First-principles data

| Crystal | Space group | System | Functional | Remark | Result | observed |
|---|---|---|---|---|---|---|
| L10 CoNi | No. 123 | neutral interstitial O atom (O_i), Co-rich case, periodic cell with 32 atoms | DFT-PBEsol | doubtful | formation energy 0.08 eV | - |
| MnAl | No. 221 | - | PBEsol+DMFT | - | largest local d moment surviving at long times in the paramagnet 2.469 μB; largest instantaneous d-electron local moment 2.903 μB | - |
| V6W5Mo(001) | No. 71 | 6.4 Å thick film | BEEF-vdW | - | electron work function 5.00 eV | - |
| In2BiTe(010) | No. 63 | 8.9 Å thick film | DFT-HSE06 | doubtful | N(E) within ~0.2 eV of EF 0.323 states/eV per atom | - |
| CoSb2O6(10-10) | No. 162 | 9.0 Å thick film | DFT-HSE06 | not the ground state | CBM depth below vacuum 5.53 eV | - |
| infinite-layer SrCuO2 | No. 123 | - | PET-OMAD-S (machine-learned potential) | - | elastic modulus C44 48.68 GPa; Poisson's ratio (Voigt–Reuss–Hill average) 0.268; polycrystalline longitudinal elastic wave velocity vl 5.933 km/s; polycrystalline transverse sound velocity 3.341 km/s; Debye temperature from elastic wave velocities 471.4 K | - |
| Hf3Co2Cu3 | No. 157 | Ir atom occupying a Co lattice site (IrCo), substitution level 1/6 | AM05 | - | N(E) within ~0.4 eV of EF 0.742 states/eV per atom | - |
| Ba2CdBi2 | Cmc21 | - | DFT-PBEsol | - | GH 15.12 GPa; modulus of elasticity (Hill average) 38.67 GPa; Poisson's ratio (Voigt–Reuss–Hill average) 0.278; polycrystalline longitudinal elastic wave velocity vl 2.660 km/s; polycrystalline transverse sound velocity 1.474 km/s; Debye temperature from elastic wave velocities 144.9 K | - |
| CrNbCN | No. 123 | - | PBEsol+DMFT | - | largest local d moment surviving at long times in the paramagnet 2.613 μB; largest instantaneous d-electron local moment 2.994 μB | - |
| Pt3CuAl6(11-20) | No. 156 | 6.3 Å thick film | DFT-HSE06 | - | theoretical band gap 0.00 eV | - |
| CsSnSb | P63mc | - | DFT-PBEsol | - | mh* (harmonic average over directions) 0.198 m_e; GH 12.86 GPa; modulus of elasticity (Hill average) 32.51 GPa; elastic modulus C11 39.29 GPa; elastic modulus C12 17.38 GPa | - |
| ordered InP0.5Sb0.5(010) | No. 11 | 11.0 Å thick film | WC | - | electron work function 4.24 eV | - |
| V4AlS8 | No. 216 | Br atom occupying a S lattice site (Br_S) (4-fold site), substitution level 1/16 | DFT-r2SCAN | - | average of the 4 shortest interatomic distances from the doping site 2.699 Å | - |
| PtS | No. 84 | - | BEEF-vdW | - | theoretical largest Eg near the Fermi energy 0.243 eV; theoretical E_LUMO − E_HOMO 0.243 eV | PtS (P42/mmc): optical gap 0.8 eV (298 K) |
| rutile SnO2(101) | - | 8.0 Å thick film | PBEsol+D3(BJ) | doubtful: it includes the strain energy of another functional's geometry | surface energy per unit area 2.00 J m⁻² | - |
| AgAl6 | I4/mmm | (001) surface, 13.7 Å film | DFT-r2SCAN | - | electron work function 4.43 eV | - |